Relaxed structures from a DFT study of La on Al's site next to Si on Al's site in Al2O3 (R-3c)

They can include metastable forms and reference structures, such as a clean host or a free molecule. Learned potentials proposed many of the starting structures, and made any amorphous part.

A periodic cell (Al74LaO114Si, charge -1), relaxed in r2SCAN:
190
Lattice="4.7594 10.9914 -4.332 7.1392 -9.6175 -4.332 -11.8986 -1.3739 -4.332" pbc="T T T"
O -0.775 -1.514 -11.898
O -0.921 1.387 -11.916
O 1.464 -0.016 -11.79
Al -0.094 -0.03 -11.038
Al 2.27 1.257 -10.712
Al 0.002 -2.737 -10.586
Al -2.387 1.393 -10.591
O -1.667 -5.34 -9.78
O 0.93 -4.107 -9.764
O -1.665 -2.839 -9.764
O -4.02 -1.257 -9.766
O -4.025 1.273 -9.764
O 5.494 1.281 -9.799
O 3.149 2.854 -9.808
O -3.833 4.113 -9.76
O -3.852 -4.106 -9.737
O 3.103 -2.877 -9.737
O 0.679 -1.298 -9.666
O 5.485 -1.309 -9.73
O -1.486 0.013 -9.744
O 0.698 1.255 -9.706
O -1.644 2.864 -9.744
O 0.9 4.16 -9.697
O -1.668 5.387 -9.744
O 3.285 -0.056 -9.631
Al -0.011 -5.449 -8.951
Al -4.762 -5.493 -8.889
Al -2.382 -1.366 -8.905
Al 2.354 -1.399 -8.875
Al 7.132 -1.372 -8.895
Al 0.005 2.746 -8.893
Al 4.75 2.738 -8.896
Al -4.751 2.751 -8.913
Al -2.415 6.867 -8.905
Al -4.637 -8.265 -8.382
Al -2.375 -4.109 -8.421
Al 2.379 -4.13 -8.429
Al -4.748 0 -8.436
Al 0.011 0.012 -8.404
Al 4.711 -0.012 -8.388
Al 9.512 0.003 -8.427
Al -2.372 4.113 -8.426
Al 2.385 4.13 -8.405
Al -4.796 8.366 -8.357
La -0.153 -8.361 -7.937
O -5.479 -6.765 -7.575
O -0.953 -6.378 -7.559
O 1.444 -5.513 -7.6
O -3.359 -5.435 -7.558
O -5.517 -4.232 -7.57
O 4.019 -4.231 -7.568
O -0.709 -4.094 -7.619
O -3.095 -2.631 -7.585
O 1.67 -2.648 -7.569
O 6.404 -2.631 -7.579
O -5.606 -1.438 -7.63
O 8.577 -1.351 -7.584
O -0.938 -1.337 -7.57
O -3.11 -0.105 -7.586
O 6.394 -0.105 -7.602
O -5.436 1.513 -7.61
O -0.725 1.494 -7.564
O 4.032 1.491 -7.565
O 8.797 1.49 -7.585
O 1.472 2.749 -7.573
O 6.217 2.747 -7.604
O -3.28 2.755 -7.584
O -5.469 4.03 -7.618
O -0.73 4.009 -7.581
O 4.036 4.006 -7.585
O 8.802 4.021 -7.578
O -7.861 5.609 -7.588
O -3.114 5.568 -7.581
O 1.647 5.609 -7.563
O -5.687 6.876 -7.586
O -0.928 6.857 -7.584
O -3.121 8.028 -7.57
O -1.117 -10.132 -7.476
O -3.092 -8.288 -7.479
O 3.839 -1.391 -7.533
O 1.642 -0.117 -7.531
Al 0.008 -2.699 -6.756
Al 7.146 1.374 -6.757
Al -4.771 5.507 -6.758
Al -7.127 -6.872 -6.745
Al -2.484 -6.8 -6.674
Al 2.452 -6.828 -6.727
Al -4.725 -2.772 -6.748
Al 4.761 -2.755 -6.731
Al 9.523 -2.691 -6.745
Al -7.06 1.42 -6.744
Al -2.373 1.378 -6.742
Al 2.378 1.372 -6.699
Al -0.003 5.495 -6.749
Al 4.761 5.494 -6.747
Al -2.373 9.457 -6.656
Al 2.452 -9.613 -6.256
Al -0.046 -5.424 -6.262
Al -7.032 -1.384 -6.332
Al -2.371 -1.376 -6.262
Al 7.136 -1.372 -6.254
Al -4.74 2.769 -6.267
Al -9.567 2.852 -6.344
Al -2.398 6.81 -6.26
Al 7.142 6.849 -6.253
Al 2.372 6.859 -6.251
Al -4.797 -5.478 -6.247
Al 4.78 -5.482 -6.248
Al 2.39 -1.376 -6.237
Al 4.762 2.745 -6.25
Al 0.007 2.753 -6.247
Si -9.541 -0.015 -6.017
O -8.702 1.379 -5.575
O 0.895 -6.898 -5.504
O -8.782 -1.46 -5.47
O 0.711 -1.517 -5.451
O -6.304 0.073 -5.521
O 5.718 1.37 -5.461
O -6.411 2.725 -5.516
O 0.723 4.27 -5.454
O 3.154 -8.124 -5.37
O 5.717 -6.868 -5.428
O -1.675 -5.576 -5.355
O 3.117 -5.609 -5.417
O 7.876 -5.596 -5.41
O -8.796 -4.008 -5.441
O -4.046 -4.008 -5.409
O 0.729 -4.015 -5.413
O 5.488 -4.007 -5.406
O -6.221 -2.754 -5.413
O -1.469 -2.751 -5.41
O 3.297 -2.757 -5.393
O -4.011 -1.505 -5.419
O 5.489 -1.49 -5.425
O -1.639 0.11 -5.429
O 3.115 0.111 -5.392
O -3.796 1.383 -5.436
O 0.927 1.377 -5.392
O -1.63 2.642 -5.4
O 3.113 2.636 -5.407
O -4.02 4.232 -5.409
O 5.493 4.23 -5.426
O -1.462 5.488 -5.414
O 3.306 5.497 -5.433
O 0.717 6.774 -5.418
O 5.489 6.751 -5.425
O 3.104 8.341 -5.409
O 0.924 9.609 -5.414
Al 4.807 -8.231 -4.563
Al -2.401 -4.107 -4.553
Al 2.374 -4.137 -4.568
Al -4.697 -0.007 -4.608
Al 0.001 -0.029 -4.612
Al 4.789 0.008 -4.611
Al -2.373 4.122 -4.566
Al 2.375 4.135 -4.619
Al 4.771 8.243 -4.563
Al 2.401 -6.894 -4.091
Al -0.012 -2.767 -4.101
Al -4.783 -2.749 -4.094
Al 4.752 -2.746 -4.088
Al -2.362 1.361 -4.087
Al 0.006 5.519 -4.102
Al 4.763 5.5 -4.098
Al 2.383 1.36 -3.992
O 1.348 -0.26 -3.358
O 1.509 3.075 -3.355
O 1.649 -5.421 -3.269
O 3.838 -4.134 -3.253
O 1.641 -2.925 -3.256
O -0.786 -1.323 -3.258
O 4.038 -1.258 -3.257
O -3.211 -0.07 -3.27
O -0.711 1.245 -3.251
O 4.277 1.289 -3.348
O 3.828 4.139 -3.282
O 1.652 5.486 -3.273
O -0.926 -4.124 -3.242
O -3.136 -2.885 -3.242
O -5.498 -1.256 -3.247
O -5.116 1.262 -3.232
O -3.049 2.878 -3.238
O -0.935 4.172 -3.249
Al 2.374 -1.461 -2.434
Al -2.387 -1.427 -2.409
Al -0.051 2.792 -2.443
Al -0.051 -0.09 -1.984
O 0.921 -1.383 -1.087
O -1.643 -0.123 -1.075
O 0.751 1.449 -1.111
